Simulation summary

With MS1, we obtain for a sheet of SnGeTe3 a work function of 4.97 eV.
Calculations on the (0001) facet of hexagonal AgAl in P6_3/m (thickness t = 9.4 Å) with LDA yield a work function of 4.49 eV.
With r²SCAN, we obtain for the (110) facet of cubic ScAuCuGa in F-43m (thickness t = 4.5 Å) a work function of 3.96 eV.
Calculations on substitutional Sn on the Ga site (Sn_Ga) in a sheet of Ni3GaTe2 (doped with 11.1% tin) with r2SCAN+SOC yield a work function of 4.33 eV.